{"compound": "Te53Sb33Ge14 glass", "method": "r2SCAN+rVV10", "remark": "a learned potential made the glass", "harmonic heat capacity (100 K) [J/(g K)]": 0.176, "harmonic heat capacity (150 K) [J/(g K)]": 0.194, "harmonic heat capacity (200 K) [J/(g K)]": 0.201, "harmonic heat capacity (250 K) [J/(g K)]": 0.205, "harmonic heat capacity (300 K) [J/(g K)]": 0.207, "harmonic heat capacity (400 K) [J/(g K)]": 0.209}
{"compound": "La2O3-Al2O3-TiO2-Nb2O5 glass (molar ratio 53.2:19.8:19.8:7.2)", "method": "r2SCAN+rVV10", "remark": "a learned potential made the glass; this method failed its lab check; its conductivities tend to be low", "Allen-Feldman thermal conductivity at 300 K [W/(m K)]": 0.753, "thermal diffusivity at 300 K [mm²/s]": 0.343}
{"compound": "amorphous Fe68B26Zr6", "method": "r2SCAN meta-GGA", "remark": "a learned potential made the glass; this method failed its lab check", "vibrational thermal conductivity at 300 K [W/(m K)]": 0.81}
{"compound": "non-crystalline Si20Ta40W40", "method": "r2SCAN meta-GGA", "remark": "a learned potential made the glass", "Kubo-Greenwood resistivity at 300 K [μΩ cm]": 184}
{"compound": "Si0.68Ca0.25Zr0.07O1.62N0.09 glass", "method": "r2SCAN+rVV10", "remark": "a learned potential made the glass", "mean Born charge (Ca) [e]": 2.38, "mean Born charge (N) [e]": -2.06, "mean Born charge (O) [e]": -1.78, "mean Born charge (Si) [e]": 3.17, "mean Born charge (Zr) [e]": 4.34}
{"compound": "Hf0.5Y0.39Si0.11O1.47N0.22 glass", "method": "r2SCAN+rVV10", "remark": "a learned potential made the glass", "Cahill-Pohl minimum thermal conductivity at 300 K [W/(m K)]": 0.94, "Cahill-Pohl minimum thermal conductivity at high temperature [W/(m K)]": 1.1, "longitudinal speed of sound [km/s]": 5.11, "transverse speed of sound [km/s]": 2.70}
{"compound": "Se54Ge33Te13 glass", "method": "r2SCAN+rVV10", "remark": "a learned potential made the glass", "density [g/cm³]": 4.419, "Young's modulus [GPa]": 17.622, "mean coordination": 2.647, "mean bond length [Å]": 2.432, "formation energy [eV/atom]": -0.154}
{"compound": "Si0.7Al0.16Zr0.14ON0.61 glass", "method": "r2SCAN+rVV10", "remark": "a learned potential made the glass", "density [g/cm³]": 3.175, "Young's modulus [GPa]": 129.693, "mean coordination of the cations": 4.249, "mean bond length [Å]": 1.792, "formation energy [eV/atom]": -2.278}